HSE06 on r2SCAN geometries gives an O atom (bonded to 1 In, 2 Ga and 1 Zn; 3.12 Å from the defect) at interstitial H (charge -1; as H on metal; nearest metals In at 1.8 Å, Ga at 2.2 Å, Ga at 2.5 Å, Ga at 2.7 Å and In at 2.8 Å) in amorphous In-Ga-Zn-O (In:Ga:Zn = 1:4:1) (remark: such values missed their lab check; a learned potential made the glass; usually not the lowest form at this charge; includes a lasting rearrangement of the glass) an electric quadrupole coupling constant C_Q of the O-17 nucleus of 2.99 MHz.
harmonic transition-state theory on RPBE//rev-vdW-DF2 predicts that CH₃CH(CH₃)OH* → CH₃CH(CH₂)OH* + H* on Mo(110) precovered with 4.5 N(CH₃)₂/nm² (1.12 nm² cell) (remark: the layer rearranges into a higher form than its reference, and a lower one may exist; may be too fast, as any rise to the separated fragments isn't counted) has a log₁₀ of the reaction probability per gas-surface collision at 300 °C, without blocking by the layer of -26.5.
ωB97X-D3(BJ) predicts that the initial complex of Hf(CH₃O)₄ with Zn(C₂H₅)₂ on the gas-phase ligand-exchange pathway to Hf(C₂H₅)(CH₃O)₃ + Zn(C₂H₅)(CH₃O) (singlet) has a separation of the zinc and oxygen atoms between which the reaction forms a bond of 2.47 Å and a Mayer bond index of the Zn-O bond that the reaction creates of 0.08.
r2SCAN meta-GGA predicts that an O atom (bonded to 2 In and 2 Zn; 2.58 Å from the defect) at an O vacancy with one H 2.6 Å away (charge -1; as H on metal; the missing O was bonded to 1 In, 1 Ga and 2 Zn; the metals nearest to the vacant site are Ga at 1.6 Å, In at 1.7 Å, Zn at 2.2 Å, Zn at 2.3 Å and Zn at 3.6 Å) in amorphous In-Ga-Zn-O (In:Ga:Zn = 2:1:1) (remark: such values missed their lab check; a learned potential made the glass; metals trap two of the electrons, and in HSE06 such forms are almost never as stable as charge +1) has an electric quadrupole coupling constant C_Q of the O-17 nucleus of -2.47 MHz and an electric-field-gradient (EFG) asymmetry η of 0.47.
rev-vdW-DF2 gives MoO₂Br₂* dissociation into MoOBr₂* and O* on the Si-terminated (112) surface of tetragonal MoSi₂ with 8.1 preadsorbed Cl atoms per nm² (1.24 nm² cell) (remark: this method missed its lab check on clean surfaces' barriers; the surface itself rearranges; an adsorbed state may be short-lived; the layer has a lower arrangement that the search missed; the layer rearranges into a higher form than its reference, and a lower one may exist; may include a further rebuilding of the surface) a reaction barrier measured from the adsorbed reactant of 0.14 eV.
r2SCAN+rVV10 gives H-terminated Ge(111) (one H per top Ge atom) with 2.4 HCl per nm² adsorbed (1.25 nm² cell) (remark: a rebuilt layer, which a real surface needn't reach) a mean Bader charge before the modification, lifted surface Ge bonded to 2 H of the added atoms of 0.00 e, an average Bader charge after modification on lifted surface Ge bonded to 2 added H of 1.02 e, a Ge–Ge distance prior to modification, averaged over the intact back bonds of a lifted surface Ge that ends up bound to 2 added H of 2.438 Å and an avg. d(Ge–Ge) of intact backbonds after modification (lifted surface Ge bound to 2 added H) of 2.418 Å.
GGA-PBEsol gives SrHfO₃ (perovskite, 8 f.u.) with 1 Zn-for-Hf and 2 Nb-for-Hf substitutions (lowest arrangement found, stress-free, space group P-1, pseudocubic axes a ≤ b ≤ c) (remark: the same calculation in PBEsol on the r2SCAN+rVV10 structure missed its lab check) a high-frequency dielectric constant along a of 4.69, a clamped-ion permittivity along the b axis of 4.66 and an optical dielectric constant along the c axis of 4.68.
rev-vdW-DF2 gives the band of the Si-H stretch of SiH bonded to Ge and two Si (one mode per cell) beside the reacting site before the step SiH2Cl2(g) → SiH2Cl* + Cl* (at two bonded surface atoms (bare Ge and bare Ge)) on otherwise H-passivated (110) surface of Si (1.3 nm² cell) (remark: not checked against measurements) an IR intensity per cell with the field normal to the surface of 5.8 km/mol.
DD-RSH-CAM predicts that a tellurium-on-selenium substitution (Te(Se)) in ordered GeSe₀.₂₅S₀.₇₅ (space group P1̄) (an ordered alloy) has an only thermodynamically stable charge state of 0.00 e.
GGA-PBEsol gives a single Ag adatom on Ru(0001) under 1.5% of biaxial tension (remark: the same calculation in r2SCAN+rVV10 missed its lab check on metal adatoms) an energy of adsorption from the free atom (negative for stable adsorption) of -2.975 eV.
GGA-PBEsol gives rocksalt-structured Zn₀.₆₇Mg₀.₃₃O with substitutional Hf (4.17% of cation sites) and charge-compensating cation vacancies (4.17% of cation sites) (stress-free, one quasi-random Zn28Mg16Hf2O48 cell) (remark: not checked against measurements) an a-axis length of 4.265 Å.
r2SCAN+rVV10 on r2SCAN geometries predicts that an extra Al atom in amorphous As2Se3 (charge +1, mean over cells) (remark: the same calculation in r2SCAN missed its lab check; a learned potential made the glass; the guest binds to a flaw of the glass in some cells) has an energy barrier to migrate 10 Å from the most stable site of 1.82 eV.
HSE06 ΔSCF on r2SCAN geometries gives a missing selenium atom paired with a missing zinc atom (v(Se)–v(Zn)) in zinc-blende ZnSe (charge -2, atom: Zn with 4 Se at 2.38 to 2.49 Å, 3.9 Å from the defect) (remark: such values missed their lab check, which had only other elements) a ΔEB(Zn 2p) relative to the perfect crystal of -0.82 eV.
HSE06 hybrid DFT predicts that a fluorine-on-oxygen substitution paired with a nitrogen-on-oxygen substitution (F(O)–N(O)) in ordered Hf₀.₅Zr₀.₅O₂ (space group Pc) (polar orthorhombic phase, Hf and Zr in alternate (001) planes, charge +1, spin 1/2, on the O site with 1 Hf and 2 Zr at a mean 2.11 Å and the O site with 2 Hf and 1 Zr at a mean 2.11 Å, about C1 symmetry, nucleus: N with 2 Hf at 2.11 to 2.17 Å and 1 Zr at 2.22 Å, part of the defect and with the most spin) (remark: this charge is never the stable one) has a ¹⁴N isotropic hyperfine coupling constant of 19.4 MHz, a ¹⁴N dipolar HFCC A_dip (A∥ = A_iso + 2A_dip) of 37.2 MHz, a ¹⁴N quadrupole coupling constant e²qQ/h of 5.90 MHz, an EFG asymmetry (Vxx − Vyy)/Vzz of 0.17, an atomic spin population (Voronoi partitioning) of 0.845 electrons and an atomic s spin population ρs (PAW sphere) of 0.017 electrons.
r2SCAN meta-GGA predicts that Ge on Al's site next to N on O's site in α-Al2O3 (space group R-3c) (in its lowest form at each charge) (remark: the pair may not be bound; its two charges lie on unlike sites or axes; not checked against measurements) has a charge-state transition level (0/2-) referenced to the VBM of 5.63 eV, a pressure coefficient of ε(0/-2) − EV of 40 meV/GPa and a shift per unit pressure of the (0/-2) trap depth measured from the conduction band edge, EC − ET of 9 meV/GPa.
RPBE//rev-vdW-DF2 predicts that the reaction Ti(CH3)Cl3* → Ti(CH2)Cl3* + H* on Si-terminated C54-TiSi2(111) precovered with 10.3 Cl per nm² (1.36 nm² cell) (remark: the layer has a lower arrangement that the search missed; the surface itself rearranges; counts from the reactant's rearranged layer; the top may be too high, as its layer is in a higher form than the reactant's; may include a further rebuilding of the surface; the clean surface was searched harder than the layer; it binds differently on the clean surface) has a coverage-induced shift of the transition-state energy from its clean-surface value, both relative to the gas phase of 1.52 eV.
ωB97M-V//r2SCAN+rVV10 predicts that the reaction O-As(OEt)2* + Sb(SiMe3)3 → O-As(OEt)(Sb(SiMe3)2)* + SiMe3(OEt) (ligand swap with a co-reactant; following O-H* + As(OEt)3 → O-As(OEt)2* + EtOH; the grafted As is bonded to one O of the surface) on hydroxylated α-cristobalite SiO₂(101) with 4.9 single silanols per nm² (1.63 nm² cell) (remark: not checked against measurements) has a forward reaction barrier from the adsorbed state of 1.62 eV, an ETS − E(separated reactants) of 0.73 eV, an energy barrier of the reverse surface reaction, from adsorbed products of 1.95 eV and an overall reaction barrier, maximum energy rise from any state to a subsequent state, including product desorption of 1.62 eV.
HSE06 ΔSCF on r2SCAN geometries gives a platinum-on-titanium substitution (Pt(Ti)) in rutile (titanium(IV) oxide) (charge -2, atom: Pt with 6 O at 2.02 to 2.05 Å, part of the defect) (remark: such values missed their lab check, which had only other elements; the ground state's spin is unsure; less sure, as charge may have moved towards the hole) a ΔEB(Pt 4f) relative to Pt_Ti (q = 0) of -2.85 eV.
GGA-PBEsol gives tetragonal (P42/nmc) Hf0.5Zr0.5O2 with Ca on 6.25% of the cation sites and Ta on 12.5% of the cation sites (stress-free, one quasi-random Hf13Zr13Ta4Ca2O64 cell) (remark: not checked against measurements; the tetragonal cell is distorted, and is tetragonal only on average) a pseudocubic lattice parameter, shortest axis of 5.066 Å, an intermediate pseudocubic lattice parameter of 5.083 Å and a longest cell edge in the pseudocubic setting of 5.266 Å.
r2SCAN meta-GGA predicts that a nitrogen-on-oxygen substitution paired with a nitrogen-on-oxygen substitution (N(O)–N(O)) in periclase (magnesium monoxide) (charge +2, D2h symmetry, atom: the other of the defect's two N, with 1 N and 4 Mg as neighbours) has a maximum eigenvalue of the atom's 3×3 on-site Hessian block (all other atoms frozen) of 45.4 eV/Å², an on-site force constant along the intermediate principal axis (all other atoms fixed) of 19.0 eV/Å² and a minimum principal value of the onsite force-constant tensor Φii (all other atoms clamped) of 7.66 eV/Å².
LAK ΔSCF on r2SCAN geometries gives the nearest metal to an H on metal at an O vacancy holding one H (charge +1) in a-Ga-Zn-O (cation ratio Ga:Zn = 1:2) (remark: not checked against measurements; a learned potential made the glass; without the cell's charged background, about 0.2 eV higher per unit of positive charge; some sites include a lasting rearrangement of the glass) a Zn 2p XPS binding-energy shift from the element's average in the defect-free film (lowest of 5 sites occupied by Zn) of -0.04 eV and a shift in Zn 2p core-electron binding energy (ΔCEBE) from the Zn average of the film without defects, maximum of 5 zinc sites of 0.49 eV.
r2SCAN with HSE06 band edges predicts that a silver-on-aluminum substitution (Ag(Al)) in zinc-blende aluminum monophosphide (in the growth that favours it most, with chemical potentials relative to the elements of 0 eV for Ag and -1.42 eV for Al) (remark: not checked against measurements) has a formation energy E_f of the defect with charge +1 for a Fermi level at the top of the valence band of 1.84 eV, a formation energy E_f of the defect with charge 0 for a Fermi level at the top of the valence band of 2.20 eV and a formation energy E_f of the defect with charge -2 for a Fermi level at the top of the valence band of 4.76 eV.
RPBE//rev-vdW-DF2 gives BF on Rh(100) (remark: the same calculation in rev-vdW-DF2 missed its lab check) a ΔEf (vs. BH₃(g), HF(g), H₂(g)) of -2.93 eV.
rev-vdW-DF2//r2SCAN+rVV10 gives the ligand transfer F* + AlCl(CH3)2 → Cl* + AlF(CH3)2, which hands Cl to a top Zn atom (originally bonded to 5 F; already with 1 Cl in place of as many F) on ZnF₂(110) (1.65 nm² cell) (remark: not checked against measurements; other bonds change too; the product has a lower form) an E_rxn, isolated reactants to isolated products of 0.36 eV and a desorption energy of the product molecule of 1.77 eV.